Calculated properties

Within r²SCAN, 4H-SiC (space group P6₃mc) with 0.781% of the C atoms replaced by In (3.8×10²⁰ cm⁻³) (periodic array of neutral dopants, site beside 4 Si (hexagonal), at the undoped r2SCAN lattice, a competing form, moved to the site beside 4 Si (quasi-cubic), site symmetry 3m) (remark: not checked against measurements) is found to have an energy with respect to the energetically favoured geometry of site symmetry 3m of 0.08 eV, a mean In nearest-neighbour bond length of 2.282 Å, a shortest distance from In to an atom in its first coordination shell of 2.255 Å, a largest distance from In to a nearest neighbor of 2.291 Å, a magnitude of the In off-centring from the lattice site of 0.06 Å and a magnetic moment per dopant atom of 0.99 μ_B.